Ru at the Σ5 (310)[001] symmetric tilt grain boundary in fcc Cu, substituting for Cu, 2.47 solute atoms per nm² by PBEsol (remark: the functionals differ on the solute's moment) → magnetic moment of the Ru solute 0.00 μB